Computed values

formula & space group & theory & theoretical direct gap E$_g$,dir [eV] & expt. \\
\hline
lithium iodide (LiI) & Fm-3m & PBE+D3(BJ) & 4.458 & band gap = 6.1 eV (NaCl structure) \\